First-principles data

formula	space group	system	method	remark	result
ZnBeGe2As4	I-4	-	SOGGA	-	theoretical minimum vertical band gap 0.748 eV
Co2FeScC	P4/mmm	-	PBEsol+DMFT	-	maximum long-time d-shell magnetic moment in the paramagnetic phase 0.568 Bohr magnetons; largest instantaneous d-electron local moment 1.794 Bohr magnetons; quasiparticle mass renormalization 1.875
Au2Ti2C	R-3m	(10-11) slab, 7.9 Å thick	HSE	doubtful	density of states within about 0.2 eV of the Fermi energy 0.495 states/eV per atom
AlVSrS4	P4/nbm	-	r²SCAN	-	net magnetization 0.29 μB per atom
monoclinic gadolinium oxide	-	point defect Ta_Gd (site 1 of 3), 1-in-12 replacement	N12	-	total magnetic moment per cell 75 Bohr magnetons; maximum local spin moment 6.696 Bohr magnetons
Zr3Mo3N4	R32	-	OFR2	-	density of states within about 0.4 eV of the Fermi energy 0.503 states/eV per atom
Zr3Sc2CaN6	P-1	neutral point defect V_Zr (site 1 of 2), simulation box of 36 atoms	HISS	-	density of states within about 0.4 eV of the Fermi energy 0.104 states/eV per atom
AsP5Te6	Cm	-	r²SCAN+D3(BJ)	-	energy of mixing ΔE_mix (reference states: AsTe and PTe, both in space group P-3m1) 2.250 meV/atom